First-principles data

formula, space group, functional, result
RbTa(PO₄)₂, No. 12, r2SCAN, energy separation between the two highest valence bands 0.08 eV
Y₂Rh₂Cu, No. 15, r2SCAN, average QTAIM charge of Y 1.62 e; average QTAIM charge of Rh -1.38 e; average QTAIM charge of Cu -0.47 e